Simulation summary

Compound; Space group; System; Functional; Remark; Result
ZrTi2MoN2; P2/m; C_{N} center (next to 4 Ti and 2 Zr), 1 in 8; PBEsol; -; DOS within ~0.4 eV of E_F 0.545 states/eV per atom
BaGaAlTe4; P4/nbm; (100) surface, 8.4 Å film; BEEF-vdW; -; E_surf 0.2 J/m2
CaMgSb; I4/mmm; Hf substituting for Ca, 1 in 18; PET-OMat-S (machine-learned potential); -; substitution energy E_sub 1.7 eV
MgAl2GeO6; C2/c; In_{Mg} center, 1 in 4; TM; -; "total magnetization of the cell 0.926 μ_B; maximum local spin moment 0.381 μ_B"
chalcopyrite MgSnAs2; I-42d; -; HSE06; -; computed bandgap 1.3 eV
silver indium ditelluride(010) surface; Pna2_1; 4.5 Å film; HSE06; -; E_surf 0.2 J/m2
3R-copper(I) gallium oxide; -; Mo_{Cu} center, 25% Mo; r²SCAN; doubtful: the result may have an error that comes from the set-up or the analysis; maximum local spin moment 2.416 μ_B
FeCo2PdB4; P-1; -; PBEsol; -; mean bond length at the Fe site for 7-fold coordination 2.135 Å